Calculations on an O atom (bonded to 1 In, 2 Ga and 1 Zn; 3.79 Å from the defect) at interstitial H (charge -1; as H on metal; nearest metals Zn at 1.7 Å, Ga at 1.7 Å, Zn at 2.7 Å, Ga at 3.2 Å and Ga at 3.2 Å) in InGaZnO4 with an amorphous structure with HSE06 on r2SCAN geometries (remark: such values missed their lab check; a learned potential made the glass; usually not the lowest form at this charge) yield a C_Q (e²qQ/h) of ¹⁷O of 2.95 MHz.